DFT results

Calculations on C occupying an interstitial site at the coincidence-site-lattice (CSL) interface of tetragonal WSi2(110) and WC-structured TaN(0001) with Ta termination (1 solute per 0.71 nm², 4:9 surface unit cell match, twist angle 0.2°, TaN strain 3.1% and 2.3%) with r2SCAN (remark: not checked against measurements; an idealized interface, with no sites tried inside the TaN; the host has moments that may be an artifact; the conductor would break within itself first) yield a fracture-surface segregation energy of an interstitial solute relative to bulk WSi2, solute on the TaN side (negative if bound) of -5.74 eV.